{"formula": "the reaction TiO* → Ti* + O* on N/Ti-terminated TiN(100)", "xc": "harmonic transition-state theory on optB88-vdW//rev-vdW-DF2", "remark": "the same calculation in rev-vdW-DF2 missed its lab check on barriers", "log10(k_f/s⁻¹) at 200 °C": -11.4, "log10(k_f/s⁻¹) at 300 °C": -7.1, "log10(k_f/s⁻¹) at 400 °C": -4.1, "log10(k_rev/s⁻¹) at 300 °C, per site at unit coverages": 11.3}
{"formula": "the reaction IrCp(CO)2* → IrCp(CO)* + CO* on Ir(111) precovered with 1.2 (Cp) per nm²", "case": "1.61 nm² cell", "xc": "harmonic transition-state theory on RPBE//rev-vdW-DF2", "remark": "an adsorbate's ring lies on the surface, and has nearly left its metal; may be too fast, as any rise to the separated fragments isn't counted", "log10(k_f/s⁻¹) at 200 °C": 8.6, "log10(k_f/s⁻¹) at 300 °C": 9.4, "log10(k_f/s⁻¹) at 400 °C": 9.9}
{"formula": "dissociation of adsorbed SiH3Cl into adsorbed SiH2Cl and H on the Cl-covered, Si-terminated Mo3Si(110) surface (8.9 Cl nm⁻²)", "case": "A = 1.35 nm²", "xc": "harmonic transition-state theory on optB88-vdW//rev-vdW-DF2", "remark": "the same calculation in rev-vdW-DF2 missed its lab check on clean surfaces' barriers; the saddle has no imaginary mode on a rigid slab; the layer rearranges into a higher form than its reference, and a lower one may exist; DFT didn't follow the whole path", "log10(k_f/s⁻¹) at 200 °C": -2.5, "log10(k_f/s⁻¹) at 300 °C": -0.3, "log10(k_f/s⁻¹) at 400 °C": 1.3, "log10(k_rev/s⁻¹) at 300 °C, per site at unit coverages": 9.6, "log₁₀ of the reaction probability per gas-surface collision at 300 °C, without blocking by the layer": -12.8}
{"formula": "Si3H8* + I* → SiH3SiH2SiH2* + HI* on the Si-terminated HfSi(210) surface (b < c < a)", "xc": "harmonic transition-state theory on optB88-vdW//rev-vdW-DF2", "remark": "the same calculation in rev-vdW-DF2 missed its lab check on barriers; an adsorbate has partly split", "common logarithm of the rate constant of the forward reaction in s⁻¹ per site, at 200 °C and unit coverages": 1.0, "common logarithm of the rate constant of the forward reaction in s⁻¹ per site, at 300 °C and unit coverages": 3.1, "common logarithm of the rate constant of the forward reaction in s⁻¹ per site, at 400 °C and unit coverages": 4.6, "log10(k_rev/s⁻¹) at 300 °C, per site at unit coverages": 12.3}
{"formula": "Al-to-Ru ligand transfer on Al/Ru-terminated RuAl(110) (Al(CH3CH(CH2)CH3)3F* + RuF4* → Al(CH3CH(CH2)CH3)2F* + Ru(CH3CH(CH2)CH3)F4*)", "xc": "harmonic transition-state theory on r2SCAN+rVV10//rev-vdW-DF2", "remark": "the same calculation in rev-vdW-DF2 missed its lab check on barriers; the energy of spin polarization is rev-vdW-DF2's; the barrier may be too low, as DFT didn't follow the whole path; the slab's lower magnetic state isn't used", "common logarithm of the rate constant of the forward reaction in s⁻¹ per site, at 200 °C and unit coverages": 4.2, "common logarithm of the rate constant of the forward reaction in s⁻¹ per site, at 300 °C and unit coverages": 5.8, "common logarithm of the rate constant of the forward reaction in s⁻¹ per site, at 400 °C and unit coverages": 7.0}
{"formula": "CH3OH* → CH2OH* + H* on Ru(0001) precovered with 1.3 dmbd nm⁻²", "case": "1.59 nm² cell, dmbd: 2,3-dimethylbutadiene", "xc": "harmonic transition-state theory on rev-vdW-DF2", "remark": "this method missed its lab check on clean surfaces' barriers", "log10(k_f/s⁻¹) at 200 °C": 6.4, "log10(k_f/s⁻¹) at 300 °C": 7.3, "log10(k_f/s⁻¹) at 400 °C": 8.1, "log10(k_rev/s⁻¹) at 300 °C, per site at unit coverages": 5.4}
{"formula": "the reaction Rh(CH2CHCH2)(CO)2* + O* → Rh(CO)2* + CH2CH(CH2)O* on Rh(211) precovered with 7.5 O per nm²", "case": "1.07 nm² cell", "xc": "harmonic transition-state theory on RPBE//rev-vdW-DF2", "remark": "the layer rearranges into a higher form than its reference, and a lower one may exist; the barrier may be too low, as DFT didn't follow the whole path; DFT didn't follow the whole path; may be too fast, as any rise to the separated fragments isn't counted", "common logarithm of the rate constant of the forward reaction in s⁻¹ per site, at 200 °C and unit coverages": -7.4, "common logarithm of the rate constant of the forward reaction in s⁻¹ per site, at 300 °C and unit coverages": -4.0, "common logarithm of the rate constant of the forward reaction in s⁻¹ per site, at 400 °C and unit coverages": -1.6}
{"formula": "reaction Si2H6* → 2 SiH3* on Si-terminated CoSi2(111) precovered with 2.7 (Cp) per nm²", "case": "A = 1.49 nm²", "xc": "harmonic transition-state theory on RPBE//rev-vdW-DF2", "remark": "the barrier may be far too high, as the path may not begin at the reactant's lowest pose; the layer rearranges into a higher form than its reference, and a lower one may exist; the search may have missed a lower arrangement of the layer; the reactant is unbound in this method, so this means little", "log10(k_f/s⁻¹) at 200 °C": -7.2, "log10(k_f/s⁻¹) at 300 °C": -4.0, "log10(k_f/s⁻¹) at 400 °C": -1.8}
{"formula": "reaction Mo(PhEt)2* → Mo(cyclo[C(CHCH3)CHCHCHCHCH])(PhEt)* + H* on Mo(110) precovered with 0.6 PhEt per nm²", "case": "1.75 nm² cell, PhEt: ethylbenzene", "xc": "harmonic transition-state theory on rev-vdW-DF2", "remark": "this method missed its lab check on clean surfaces' barriers; may be too fast, as any rise to the separated fragments isn't counted", "log10(k_f/s⁻¹) at 200 °C": 10.6, "log10(k_f/s⁻¹) at 300 °C": 11.1, "log10(k_f/s⁻¹) at 400 °C": 11.5}
{"formula": "dissociation RuCl4* → RuCl3* + Cl* on the mixed Ru/Si-terminated RuSi(110) surface (CsCl structure) precovered with 4.1 N(CH3)2 per nm²", "case": "A = 0.97 nm²", "xc": "harmonic transition-state theory on RPBE//rev-vdW-DF2", "remark": "the surface itself rearranges; the layer rearranges into a higher form than its reference, and a lower one may exist; an adsorbed state may be short-lived; the saddle has no imaginary mode on a rigid slab; may be too fast, as any rise to the separated fragments isn't counted; the reactant is unbound in this method, so this means little", "log10(k_f/s⁻¹) at 200 °C": 13.0, "log10(k_f/s⁻¹) at 300 °C": 13.1, "log10(k_f/s⁻¹) at 400 °C": 13.1}
{"formula": "SiCl4(ads) → SiCl3(ads) + Cl(ads) on Si-terminated tetragonal MoSi2(112), C6H6-precovered at 1.8 nm⁻²", "case": "A = 1.65 nm²", "xc": "harmonic transition-state theory on RPBE//rev-vdW-DF2", "remark": "may be too fast, as any rise to the separated fragments isn't counted; the reactant is unbound in this method, so this means little", "log10(k_f/s⁻¹) at 200 °C": 0.6, "log10(k_f/s⁻¹) at 300 °C": 2.6, "log10(k_f/s⁻¹) at 400 °C": 4.1}
{"formula": "the reaction Si2H6* → SiH3SiH2* + H* on Ni/Si-terminated NiSi(111) precovered with 1.9 (EtCp) per nm²", "case": "1.54 nm² cell", "xc": "harmonic transition-state theory on r2SCAN+rVV10//rev-vdW-DF2", "remark": "the same calculation in rev-vdW-DF2 missed its lab check on clean surfaces' barriers", "log10(k_f/s⁻¹) at 200 °C": 12.7, "log10(k_f/s⁻¹) at 300 °C": 12.4, "log10(k_f/s⁻¹) at 400 °C": 12.2, "log10(k_rev/s⁻¹) at 300 °C, per site at unit coverages": 0.6}